Calculated properties

Sb2CrO2Se3 (space group I4/mmm) | hybrid DFT (HSE06) | net magnetization 0.4 μB per atom